According to HSE12, a (112̄0) surface slab of CuIrS₂ (≈14-Å-thick layer with the outermost Ir substituted by Rh, indices in the ordered crystal's lattice basis) has a calculated minimum direct band gap of 1.422 eV.